DFT results

## α-cristobalite SiO2(101) with 4.9 single silanols per nm², band of the C-H stretch of CH bonded to two C and Hf (8 modes per cell) at the reacting site after the step O-H* + Hf(MeCp)2Me(OMe) → O-Hf(MeCp)2Me* + MeOH, 1.6 nm² cell
r²SCAN+rVV10 results
remark: such values missed their lab check in r2SCAN+rVV10; the product may have lower forms
harmonic vibrational frequency of the band's lowest mode: 3201 cm^-1
harmonic frequency ω of the band's highest-frequency mode: 3235 cm^-1
ν̃_harm (E ⊥ surface): 3224 cm^-1
harmonic IR band position for light polarized parallel to the surface: 3219 cm^-1